Simulation summary

[r2SCAN on PBEsol geometries] CoAl (Pm-3m), C atoms dispersed at random in the lattice interstices, 11.8 defects per 100 lattice sites, initialized ferromagnetically (remark: a cell changed shape, which a film might not allow; not fully relaxed; this functional tends to overestimate metals' moments): average magnitude of the atomic magnetic moments = 0.30 μB, max. abs. site magnetic moment = 1.23 μB